Task: estimate the r2SCAN meta-GGA result for the SrAu2Ge2 (101) surface [I4/mmm] (top layer half a layer of Sr, then Au).
Answer: γ_surf 0.8 J m⁻²

Q: What does r2SCAN meta-GGA give for the (0001) surface of Zn4InGaO7 [P63/mmc] (ending in half a plane of GaO over O)?
A: The γ_surf is 1.7 J m⁻².

Q: What does r2SCAN meta-GGA give for the AgInSe2 (10-14) surface [R-3m] (top layer AgInSe2, then AgInSe2)?
A: The γ_surf is 0.2 J m⁻².

Q: What does r2SCAN+rVV10 give for the ordered SnTe0.2Se0.8 (100) surface [I4] (top layer Se, then Sn)?
A: The γ_surf is 0.3 J m⁻².

Q: What does r2SCAN meta-GGA give for the Hf3ZrBN3 (110) surface [Pm-3m] (top layer half a layer of Hf2N2, then HfZrBN)?
A: The γ_surf is 2.5 J m⁻².

Task: estimate the r2SCAN meta-GGA result for the Mg6In5Sn (123) surface [Immm] (top layer Mg6In5Sn, then Mg6In5Sn).
Answer: γ_surf 0.5 J m⁻²

Task: estimate the r2SCAN meta-GGA result for the (100) surface of Co9Si4B2 [I-42m] (ending in 2 Co over 2 Si).
Answer: γ_surf 2.7 J m⁻²

Task: estimate the r2SCAN meta-GGA result for the KZn(HPO4)(H2PO4)·H2O (100) surface [P-1] (top layer H, then O (out of HO2), HO (out of HO2) and HO).
Answer: γ_surf 0.6 J m⁻²

Q: What does r2SCAN meta-GGA give for the C14 Laves phase TiCr2 (0001) surface (top layer half a layer of Cr, then Ti)?
A: The γ_surf is 3.4 J m⁻².

Q: What does r2SCAN meta-GGA give for the (10-2) surface of NaHSeO4 [P21/c] (ending in half a plane of O over H)?
A: The γ_surf is 0.2 J m⁻².

Task: estimate the r2SCAN meta-GGA result for the HfNb5C4 (100) surface [C2/m] (top layer Nb2C, then HfNbC2).
Answer: γ_surf 2.3 J m⁻²

Q: What does r2SCAN meta-GGA give for the Fe2C (010) surface [Pnnm] (top layer Fe, then C)?
A: The γ_surf is 2.5 J m⁻².

Task: estimate the r2SCAN+rVV10 result for the SrGa2Se4 (001) surface [Cccm] (top layer half a layer of Sr, then Se).
Answer: γ_surf 0.6 J m⁻²

Q: What does r2SCAN+rVV10 give for the Ni(O2)2F2 (100) surface [Pca21] (top layer O, then O and O)?
A: The γ_surf is 0.1 J m⁻².

Q: What does r2SCAN meta-GGA give for the VWMo2 (100) surface [Fm-3m] (top layer half a layer of Mo, then VW)?
A: The γ_surf is 3.8 J m⁻².

Task: estimate the r2SCAN meta-GGA result for the (100) surface of MnIr6Al5 [Cmmm] (ending in MnIr6Al5 over MnIr6Al5).
Answer: γ_surf 2.3 J m⁻²

Q: What does r2SCAN meta-GGA give for the (110) surface of CsSrF3 [Pm-3m] (ending in half a plane of F over CsSrF)?
A: The γ_surf is 0.5 J m⁻².

Q: What does r2SCAN meta-GGA give for the Ba4In6O13 (100) surface [Iba2] (top layer half a layer of O, then O)?
A: The γ_surf is 1.0 J m⁻².

Task: estimate the r2SCAN+rVV10 result for the (110) surface of beta-HgS [F-43m] (ending in half a plane of HgS over HgS).
Answer: γ_surf 0.4 J m⁻²

Task: estimate the r2SCAN meta-GGA result for the CuSeO4 (10-1) surface [P21/m] (top layer half a layer of Cu, then O).
Answer: γ_surf 0.5 J m⁻²

Task: estimate the r2SCAN meta-GGA result for the SrIrIn6 (011) surface [Pmma] (top layer In, then In and SrIn2).
Answer: γ_surf 0.8 J m⁻²

Q: What does r2SCAN meta-GGA give for the YScN2 (10-17) surface [R-3m] (top layer half a layer of Y, then N)?
A: The γ_surf is 1.8 J m⁻².

Q: What does r2SCAN meta-GGA give for the MnNb3S6 (10-10) surface [P6322] (top layer half a layer of Nb2S4, then MnNb2S4)?
A: The γ_surf is 1.4 J m⁻².

Task: estimate the r2SCAN meta-GGA result for the tetragonal LaNbO4 (001) surface (top layer 2 O, then LaNb).
Answer: γ_surf 0.8 J m⁻²